Simulation summary

We ran r²SCAN on Sn at the fcc Rh Σ9 (221)[1-10] symmetric tilt GB (one solute atom per 0.87 nm²) (remark: not checked against measurements; the host has moments that may be an artifact) and found that its free-surface segregation energy, ΔE_seg^FS, relative to substitutional solute in bulk Rh, for the lowest-energy site on either fracture surface (negative = segregation favored) is -1.72 eV.